DFT results

With rev-vdW-DF2//r²SCAN+rVV10, we obtain for the reaction Ru(tmm)(CO)3 → C7H5O3Ru* + H* (by C-H scission; Ru(tmm)(CO)3 = tricarbonyl(trimethylenemethane)ruthenium) at a full inhibitor layer of methanethiol (bound by MeSH → CH3S* + ½ H2; 6.3 per nm²) on clean Ru(0001) (1.57 nm² cell) (remark: not checked against measurements; an unconfirmed saddle; the inhibitors move aside, over an unknown barrier) a transition-state energy referenced to the reactants at infinite separation of 1.97 eV, an activation barrier from the adsorbed state of 2.26 eV and a ΔE_TS, inhibited minus uninhibited surface, each at its best site of 5.00 eV. Calculations on the reaction O-H* + Hf(MeCp)2Me2 → O-Hf(MeCp)2Me* + CH4 (Hf(MeCp)2Me2 = dimethylbis(methylcyclopentadienyl)hafnium) at a full inhibitor layer of acetic acid (bound by AcOH + OH* → C2H3O2* + H2O; 3.4 per nm²), less one molecule per cell, on amorphous SiO₂ with 4.1×10¹⁴ OH/cm² (1.45 nm² cell) with HSE06-D3(BJ)//r²SCAN+rVV10 (remark: not checked against measurements; an unconfirmed saddle; one patch of a glass that a learned potential made; the slab has a lower form) yield a transition-state energy referenced to the reactants at infinite separation of -0.12 eV, an activation barrier from the adsorbed state of 0.74 eV and a ΔE_TS, inhibited minus uninhibited surface, each at its best site of 0.47 eV. With optB88-vdW//r²SCAN+rVV10, we obtain for the reaction [C6H6N]* + Mo(PhEt)2 → [C6H6N]Mo(PhEt)* + PhEt (Mo(PhEt)2 = bis(ethylbenzene)molybdenum) at a full inhibitor layer of aniline (bound by aniline + OH* → C6H6N* + H2O; 4.5 per nm²), less one molecule per cell, on amorphous Al₂O₃ with 7.2×10¹⁴ OH/cm² (1.11 nm² cell) (remark: not checked against measurements; from a constrained structure, not a true saddle; one patch of a glass that a learned potential made; the constraint may raise the top; the slab has a lower form) a transition-state energy referenced to the reactants at infinite separation of 2.62 eV and an activation barrier from the adsorbed state of 3.78 eV. With r²SCAN+rVV10, we obtain for the reaction [C4H10N]H* + Hf(NMe2)4 → [C4H10N]Hf(NMe2)3* + HNMe2 (Hf(NMe2)4 = tetrakis(dimethylamido)hafnium) at a full inhibitor layer of butylamine (bound by BuNH2 → C4H11N*; 1.7 per nm²), less one molecule per cell, on amorphous Si₃N₄ with 4.3 NH₂ and 4.3 NH per 100 Å² of surface (1.16 nm² cell) (remark: not checked against measurements; its edge-sharing tetrahedra may be unusually reactive; one patch of a glass that a learned potential made; the slab has a lower form) a transition-state energy referenced to the reactants at infinite separation of -0.67 eV, an activation barrier from the adsorbed state of 0.86 eV, a reaction energy from the separated reactants to the adsorbed products of -1.51 eV and an overall reaction energy, separated reactants to separated products of -0.03 eV. With optB88-vdW//r²SCAN+rVV10, we obtain for the reaction HfCp(NMe2)3 → C11H22HfN3* + H* (by C-H scission; HfCp(NMe2)3 = (cyclopentadienyl)tris(dimethylamido)hafnium) at a full inhibitor layer of thiophene (bound by thiophene → C4H4S*; 2.7 per nm²), less one molecule per cell, on clean W(110) (1.48 nm² cell) (remark: not checked against measurements; from a constrained structure, not a true saddle; its electronic state is in doubt; the true top may be higher) a transition-state energy referenced to the reactants at infinite separation of -0.98 eV, an activation barrier from the adsorbed state of 0.16 eV and a ΔE_TS, inhibited minus uninhibited surface, each at its best site of 1.54 eV. Calculations on the reaction Ru(EtCp)2 → C14H17Ru* + H* (by C-H scission; Ru(EtCp)2 = bis(ethylcyclopentadienyl)ruthenium) at a full inhibitor layer of trimethoxy(propyl)silane (bound by Si(nPr)(OMe)3 → SiC5H13O2* + CH2O* + ½ H2; 2.0 per nm²), less one molecule per cell, on bare Mo(110) (1.54 nm² cell) with optB88-vdW//r²SCAN+rVV10 (remark: not checked against measurements) yield a transition-state energy referenced to the reactants at infinite separation of -1.73 eV, an activation barrier from the adsorbed state of 0.05 eV, a ΔE_TS, inhibited minus uninhibited surface, each at its best site of 0.76 eV and a reaction energy from the separated reactants to the adsorbed products of -2.85 eV. With HSE06-D3(BJ)//r²SCAN+rVV10, we obtain for the reaction HfCl4 → HfCl3* + Cl* at a full inhibitor layer of (dimethylamino)trimethylsilane (bound by SiMe3(NMe2) + H* → SiC3H9* + C2H7N; 2.5 per nm²), less one molecule per cell, on amorphous HfO2 with 6.7 OH per nm² (1.19 nm² cell) (remark: not checked against measurements; an unconfirmed saddle; one patch of a glass that a learned potential made) a transition-state energy referenced to the reactants at infinite separation of -1.78 eV, an activation barrier from the adsorbed state of 0.93 eV and a ΔE_TS, inhibited minus uninhibited surface, each at its best site of 0.58 eV. Calculations on the reaction Si-N + H2 → Si-H + H-N of one molecule with one Si-N bond in vitreous Si₂N₂O (at one 1.77 Å bond picked for a low transition state, with the attacked Si bonded to 4 N, and the leaving N to 3 Si at angles of 120° and 132° to the bond) with r²SCAN+rVV10 (remark: barely checked against measurements; a learned potential made the glass; other bonds change too; probably about 0.2 eV too low, to judge by coupled cluster on molecules; the highest of 2 saddles) yield a ΔE‡ (relative to the separated gas molecule and glass) of 1.22 eV and an activation energy relative to the molecule's lowest-energy state next to the bond of 0.69 eV.